With r²SCAN, we obtain for the Al$_4$CdSb$_4$S(11$\bar{2}$0) surface (R3m) (8.7 Å film) a conduction band minimum below the vacuum level of 3.94 eV.

Calculations on a (100) slab of cesium tantalum oxide (Cs$_3$TaO$_4$) (I$\bar{4}$2m) (15.3 Å film) with r²SCAN+D3(BJ)-ATM yield a conduction band minimum below the vacuum level of 1.57 eV.

Calculations on the HCoOCl(11$\bar{2}$0) surface (P6$_3$mc) (6.6 Å film) with HSE06 yield a conduction band minimum below the vacuum level of 3.64 eV.

Calculations on the (11-20) surface of CsRbPtC2 (P3m1) (11.0 Å film) with HLE17 yield a conduction band minimum below the vacuum level of 1.35 eV.

Calculations on a (010) slab of scandium silver tin sulfide (Sc$_2$Ag$_2$SnS$_6$) (C2/m) (5.6 Å film) with HSEsol yield a conduction band minimum below the vacuum level of 3.72 eV.

Calculations on the (010) surface of InSb2Se (P-1) (13.9 Å film) with PBEsol (remark: doubtful: the cells may differ in a second way, such as a distortion that only some of them made, so their differences needn't come from the stated change) yield a conduction band minimum below the vacuum level of 4.06 eV.

With LDA, we obtain for a $\mathrm{In_{Ga}}$ center in a sheet of GaBNP (1 in 8) a conduction band minimum below the vacuum level of 4.31 eV.

With vdW-DF3-opt2, we obtain for a (100) slab of zinc tantalum oxide (ZnTa$_2$O$_6$) (P4$_2$/mnm) (9.5 Å film) a conduction band minimum below the vacuum level of 4.56 eV.

Calculations on a (100) slab of lithium indium sulfide (LiInS$_2$) (Pna2$_1$) (13.8 Å film) with r²SCAN+D3(BJ)-ATM yield a conduction band minimum below the vacuum level of 4.00 eV.

With SCAN+rVV10, we obtain for a (11$\bar{2}$0) slab of cesium ytterbium sulfide (CsYbS$_2$) (R$\bar{3}$m) (7.9 Å film) (remark: 4f levels left out) a conduction band minimum below the vacuum level of 1.58 eV.

Calculations on the (11-20) surface of SrCaNF (R3m) (10.8 Å film) with HSE06 yield a conduction band minimum below the vacuum level of 1.45 eV.

With HSE12s, we obtain for a (10$\bar{1}$0) slab of sodium thallium chromium chloride (NaTl$_2$CrCl$_6$) (P$\bar{3}$m1) (6.0 Å film) a conduction band minimum below the vacuum level of 3.41 eV.